formula & symmetry & theory & result & measured \\
\hline
orthorhombic CaC$_{2}$ & Immm & r2SCAN shifted to the HSE06 gap & refractive index n (λ → ∞) 1.94; high-frequency dielectric constant ε$_{∞}$ 3.78; real refractive index (589 nm) 2.00; Δn(λ → ∞) 0.351; refractive-index anisotropy at 589 nm 0.397; V$_{d}$ 23 & CaC2 (I4/mmm): size of the birefringence = 0.05 (at 589 nm); CaC2 (tetragonal, I4/mmm): refractive index = 1.75 (at 589 nm, single value) \\
cubic Cd$_{4}$TeSe$_{3}$ & P$\bar{4}$3m & r2SCAN+rVV10 shifted to the HSE06 gap & refractive index n (λ → ∞) 2.55; high-frequency dielectric constant ε$_{∞}$ 6.51; real refractive index (589 nm) 2.73; energy at which direct absorption first reaches 1 per micrometre 1.42 eV; calculated onset energy in excess of the band gap E$_{g}$ 0.02 eV; energy at which direct absorption first reaches 10 per micrometre 2.91 eV & - \\